At the HSE06@PBE level, cubic K₃TeF (space group Pm3̄m) (-1.2% biaxial strain in the (001) plane) shows a calculated band gap of 3.44 eV.
At the r²SCAN level, rhombohedral Ti₃NbCo₈ (space group R3m) shows a density of states within about 0.4 eV of the Fermi level of 1.309 states/eV per atom.